Simulation summary

GeSeS in #14, antimony atom occupying a germanium lattice site by the study of a defect in HSE06 (with r2SCAN+rVV10's lattice and size correction) -> defect acceptor charge transition level (CTL) relative to E_V from the HSE06 hybrid functional 1.85 eV, distance of the deepest charge transition level from the closer band edge, calculated with HSE06 1.36 eV, dopant donor ionisation energy from the conduction-band edge calculated with HSE06 1.36 eV
CuAu-ordered GaAs₀.₅P₀.₅, zinc interstitial by the study of a defect in DD-RSH-CAM (with r2SCAN's lattice and size correction) -> DD-RSH-CAM donor transition level below the conduction band minimum 0.46 eV, depth of the deepest CTL from the closest band edge (DD-RSH-CAM functional) 0.65 eV
Hf₂Ge (hafnium germanide) in #62 by r²SCAN (remark: the magnetic order is undecided) -> magnetic moment 0.00 Bohr magnetons per atom
K3VO4 in I-42m by HSE -> E_f -2.17 eV atom⁻¹
V12Ga3Ge in Pmmm, (011) surface by r²SCAN -> workfunction 4.21 eV
RbAu₃Se₂ (rubidium gold selenide) in #164 by r2SCAN+rVV10 -> hydrogenic donor binding energy 55.7 meV, effective donor Bohr radius a_D 14.3 Å, static permittivity ε_s in the screened Coulomb potential of a point charge 9.3
L12 Cu3Au in Pm-3m, (110) surface by r²SCAN -> workfunction 4.60 eV
Cd₇Cu₁₆PbSi₈Se₂₄S₈ in #8, (11-2) slab by r²SCAN -> specific surface energy 0.45 J m-2
Ta₂Cr₃Si (tantalum chromium silicide) in #194 by r2SCAN+rVV10 -> G 149 GPa, Young's modulus 376 GPa
Sb(N3)3 in R-3, (11-20) surface by r2SCAN+rVV10 -> specific surface energy 0.21 J m-2
NiAuSn2 in P-3m1, (10-11) surface, no spin by r²SCAN -> workfunction 4.37 eV
CdAg₂SiS₄ in #82 by r2SCAN+rVV10 -> cell volume per atom 22.0 Å^3/atom
CaAu2O4 in I41/a by HSE -> magnetic moment 0.00 Bohr magnetons per atom
Er₃Cu₃Sb₄ (erbium copper antimonide) in #220 by HSE (remark: without spin-orbit coupling) -> valence band complexity factor N_v*K* from HSE06 10.7, smallest eigenvalue of the HSE06 hole effective mass tensor 0.74 m0, HSE06 hole effective mass along the heaviest direction 0.74 m0, minimum vertical separation between the two highest valence bands near the VBM (HSE06) 0.00 eV, assured p-type complexity factor at the HSE06 level 10.7, assured HSE06 hole DOS effective mass 3.58 m0
intermetallic Pd₁₂PbBi₃ in #25 by r²SCAN -> cell volume per atom 17.1 Å^3/atom
ordered Mg₀.₈Hg₀.₂S in #82 by HSE -> computed minimum direct energy gap 3.42 eV, computed E_g^SOC 3.39 eV
Mg₂VN₃ (magnesium vanadium nitride) in #36 by HSE06 with spin-orbit coupling where it matters, at 300 K -> n-type DOS effective mass m_d* at the HSE06 level 1.46 m0
ZrSrGe₂O₇ in #5 by r²SCAN -> cell volume per atom 13.9 Å^3/atom
δ-TiN, dilute Cd impurity by r²SCAN -> E_sol(Cd_Ti) 3.17 eV, E_sol(Cd_Ti) at the solubility limit 3.17 eV, misfit volume of substitutional cadmium on the titanium sublattice 6.8 Å3, Cd_Ti–vacancy binding energy 0.05 eV
HgSnAs₂ (mercury tin arsenide) in #122, (312) slab by r2SCAN+rVV10 -> specific surface energy 0.64 J m-2
ordered Hf₀.₈Zr₀.₂N in #87, (100) slab by r²SCAN -> specific surface energy 2.11 J m-2
Rh₃Si₇ (rhodium silicide) in #229 by r²SCAN -> magnetic moment 0.00 Bohr magnetons per atom
Rb2AgTaS4 in Fddd by r2SCAN+rVV10 -> ρ_calc 4.21 g/cc, energy above the convex hull of competing phases -10 meV per atom, cohesive energy (E_coh) 4.39 eV atom⁻¹
GeSe₂ in #43, start: r²SCAN by G0W0@r2SCAN -> lowest direct QP gap from one-shot GW starting from r2SCAN 2.96 eV, lowest direct bandgap relative to the fundamental bandgap (one-shot GW from r2SCAN) 0.04 eV; vs lab value: GeSe2 (P21/c): band gap 2.5 eV (crystalline)
Zn2SnSiN4 in Pc by an optimally tuned hybrid (PBE-based, with a spin-orbit correction) -> offset of the lowest direct gap above the band gap, calculated with the optimally tuned hybrid 0.08 eV
Th₂C₂Te in #15 by HSE -> cell volume per atom 21.6 Å^3/atom
NaCN₂H in #57 by PBE0 -> computed minimum direct energy gap 6.20 eV, ρ_calc 1.77 g/cc, energy above the convex hull of competing phases 54 meV per atom
BaCuScSe₃ (barium copper scandium selenide) in #63 by r2SCAN+rVV10 -> computed bandgap 0.83 eV
HoPd₃S₄ (holmium palladium sulfide) in #223, (221) slab by r²SCAN -> specific surface energy 0.81 J m-2
Zr₅Sn₃O (zirconium tin oxide) in #193 by RPBE -> H adsorption energy (RPBE) -1.00 eV
Y₂Rh₂Si (yttrium rhodium silicide) in #71 by r²SCAN -> G 21 GPa, Young's modulus 58 GPa
Sr7Cu8RhO16 in I4/mmm by r2SCAN+U -> cell volume per atom 12.9 Å^3/atom